DFT results

Within DFT-PBEsol, BiLi2CsBr6 [R-3, #148] (+1% biaxial (10-10) strain at constant perpendicular cell length) is found to have an E_strained − E_unstrained of 0.628 meV/atom and a half-trace of the in-plane stress tensor (compression negative) of 0.274 GPa.
LiO2Cl [C2/c, #15] was studied in DFT-PBEsol, where its formation enthalpy equals -0.8 eV/atom.
InNaCs2H6 [Fm-3m, #225] (at 1.5 GPa) was studied in DFT-HSE06, where its computed lowest direct band-gap energy E_dir equals 2.778 eV.
Within HISS, VNi2PO7 [Cm, #8] is found to have a directional harmonic mean hole mass ⟨1/mh*⟩⁻¹ of 1.423 m₀ and a largest local magnetic moment (spin contribution) of 1.785 Bohr magnetons.